{"formula": "[Pb(C₆H₅O₇)(H₂O)₂]− in water", "case": "roughly square pyramidal, singlet, ligand bound by 1 alcohol OH and 2 carboxyl O, protonated at coordinated alcohol O; ligand, in any protonation state: citrate", "xc": "B3LYP-D4/C-PCM with 12 explicit outer waters", "average Pb–O(carboxyl) bond length [angstrom]": 2.484, "mean bond length from Pb to the ligand's alcohol OH [Å]": 2.632, "mean Pb–O(water) bond distance [angstrom]": 2.558, "number of H-bonds donated by the solute to the outer waters": 4, "number of H-bonds accepted by the solute from the outer waters": 9}